formula & case & method & remark & mean energy of the majority-spin V d level in the conduction band (above the valence band edge) [eV] & bottom of the majority-spin V d level in the conduction band (above the valence band edge) [eV] & top of the majority-spin V d level in the conduction band (above the valence band edge) [eV] & filling of the majority-spin V d level in the conduction band [%] & share on V of the majority-spin V d level in the conduction band [%] \\
\hline
Si$_3$Ge:V (P-4m2, [V] = 7.5×10²⁰ cm⁻³, 6.25% of Ge sites) & ordered alloy, periodic array of neutral dopants, at the undoped r2SCAN lattice, no spin-orbit coupling & TASK on r²SCAN geometries & not checked against measurements; the valence band edge is ill-defined & 1.11 & 0.94 & 1.64 & 0.0 & 52 \\